DFT results

We ran dielectric-dependent PBE0 on an a-HfO1.71N0.19/GaN stack (remark: a learned potential made the glass) and found that its calculated electronic band gap of the insulating layer is 5.30 eV.
When the β-(Al0.375Ga0.625)2O3–β-AlIn0.25Ga0.75O3 heterointerface, coherently strained to (−201)-oriented β-Ga2O3 is calculated with a dielectric-dependent hybrid + SOC, the Ec(β-AlIn0.25Ga0.75O3) - Ec(β-(Al0.375Ga0.625)2O3) is 0.0738 eV, the calculated energy gap of β-(Al0.375Ga0.625)2O3 is 5.73 eV and the calculated energy gap of β-AlIn0.25Ga0.75O3 is 5.75 eV.
When R-3m Sb2Te3(0001) on P-3m1 SrZn2As2(0001) is calculated with r²SCAN+rVV10, the interfacial work of separation is 0.488 J/m^2, the shortest film–substrate distance is 2.85 Å and the dipole-induced potential shift at the interface is -0.555 eV.
We ran r²SCAN on SrMgAg2 (space group P6_3/mmc) and found that its r²SCAN adhesion energy per unit area on magnesium (0001) is 1.22 J/m^2 and its wetting ratio Wad/2γ with Mg(0001) (r²SCAN) is 0.998.
We ran r²SCAN+rVV10 on SrAs(10-10)/PbTe(111) and found that its interfacial work of separation is 0.972 J/m^2, its shortest film–substrate distance is 2.79 Å and its dipole-induced potential shift at the interface is -0.973 eV.
We ran r²SCAN+rVV10 with HSE06 band edges on P41212 SiO2(101) on P63mc AlN(11-20), fit 2 and found that its Ev(SiO2) - Ev(AlN) is -1.26 eV and its Ec(SiO2) - Ec(AlN) is 0.650 eV.
When LuMg(100)/Sr3Ti2O7(001) is calculated with r²SCAN+rVV10, the shortest film–substrate distance is 2.02 Å and the dipole-induced potential shift at the interface is 1.99 eV.
When HoRh(110) on top of RbCl(110), fit 4 is calculated with r²SCAN+rVV10 with HSE06 band edges (remark: this method failed a lab check: a barrier's change between two metals on one substrate; 4f levels left out), the electron Schottky barrier is 0.936 eV and the hole Schottky barrier is 5.36 eV.